First-principles data

| Formula | Space group | Case | Theory | Remark | Result |
|---|---|---|---|---|---|
| ordered Al₀.₈Ga₀.₂As | I4̄ | - | LDA | doubtful | conduction-band effective mass 0.31 mₑ |
| Gd3TiO | P-4m2 | on the lattice of Gd3ZrO | HSE06 | doubtful | theoretical E_g 0.00 eV |
| Ge₄IrPt₃ | C2/m | - | HSE06 | - | average volume per atom 16.4 Å³ per atom |
| GePt₃ | P6₃/mmc | - | r2SCAN+rVV10 | - | near-Fermi-level density of states (DOS, window half-width ≈ 0.2 eV) 0.625 states/eV per atom |